formula & symmetry & method & theoretical bandgap [eV] \\
\hline
AuGaGeSe$_{4}$ & I-4 & HSE & 1.60 \\